DFT results

[scalar-relativistic LDA] single gas-phase pair of neutral Co and Au atoms, lowest electronic state found, head-on collision, by centre-of-mass energy (remark: not checked against measurements): internuclear separation at closest approach for E = 1000 eV = 0.653 angstrom, internuclear separation at closest approach for E = 3000 eV = 0.4778 angstrom
[ωB97X-D3(BJ)] gaseous Cr(CO)2⁻, quartet, anion of: dicarbonylchromium (remark: a ground state's spin is unsure): ZPE correction = 0.367 eV, min. harmonic vib. freq. = 59 cm-1, highest harmonic frequency = 1873 cm-1
[r2SCAN-D4/SMD//B3LYP-D4 with no outer waters] aqueous equilibrium [VO2F2]⁻ + HF + H2O ⇌ [VOF3(OH)(H2O)]⁻ (remark: not checked against measurements, and ωB97M-V/SMD's mean absolute error on binding constants is 8.1 log units): decimal logarithm of the equilibrium constant K at 25 °C = 1.4
[detailed balance with unit sticking on rev-vdW-DF2] MoOI3 adsorbed on Mo(321) (remark: this method missed its lab check on binding energies; a pose with a barely broken bond is lower; some starts fell apart, so it may be short-lived): log10 of the thermal desorption rate constant k_des in s⁻¹ at 200 °C = -59.8, log10 of the thermal desorption rate constant k_des in s⁻¹ at 300 °C = -46.0, log10 of the thermal desorption rate constant k_des in s⁻¹ at 400 °C = -36.4
[RPBE] single Ru adatom on one layer of pseudomorphic Zn on Cu(100) (remark: the same calculation in r2SCAN+rVV10 missed its lab check on metal adatoms; the adatom is metastable, as it's lower once it enters or rearranges the surface; the adatom is partly embedded, or the surface buckles under it; functionals disagree on its spin; the added element's arrangement is assumed): atomic adsorption energy with respect to the isolated atom (negative means binding) = -3.993 eV
[rev-vdW-DF2//r2SCAN+rVV10] methylated a-SiO₂ slab modeling SiOCH, bearing 2.8 Si-CH₃ groups and 1.4 OH groups per nm², reaction O-[C10H23Si]* + Ru(EtCp)2 → O-Ru(EtCp)* + [C10H23Si]EtCp (Ru(EtCp)2 = bis(ethylcyclopentadienyl)ruthenium) at a full inhibitor layer of (dimethylamino)dimethyl(octyl)silane (bound by SiMe2(nOct)(NMe2) + H* → SiC10H23* + C2H7N; 0.7 per nm²), 1.45 nm² cell (remark: not checked against measurements; a higher saddle may lie on the way; from a constrained structure, not a true saddle; one patch of a glass that a learned potential made; the slab may have a lower form): saddle-point energy relative to the isolated reactants = 2.86 eV, energy barrier with respect to the adsorbed state = 3.49 eV
[DFT-r2SCAN] amorphous InGaZnO4 (cooled at 270 K/ps), O atom (bonded to 2 In, 1 Ga and 1 Zn at 1.89 to 2.28 Å), defect-free, quenched sample 5 (remark: such values missed their lab check; a learned potential made the glass): ¹⁷O quadrupole coupling constant (C_Q) = -1.46 MHz, EFG tensor asymmetry = 0.45
[HSE06 on r2SCAN geometries] amorphous In-Ga-Zn oxide (In:Ga:Zn = 2:1:2), In atom (neighbours O at 2.16, 2.16, 2.16, 2.18, 2.27 and 2.38 Å; nearest metal Ga at 2.97 Å; 2.6 Å from the defect) at interstitial H (charge +1; as a hydroxyl; nearest metals In at 2.6 Å, In at 2.7 Å, Zn at 2.7 Å, Zn at 2.8 Å and Zn at 3.0 Å) (remark: such values missed their lab check, which had only other elements; a learned potential made the glass): ¹¹⁵In NMR quadrupolar coupling parameter C_Q = -142 MHz, EFG tensor asymmetry = 0.74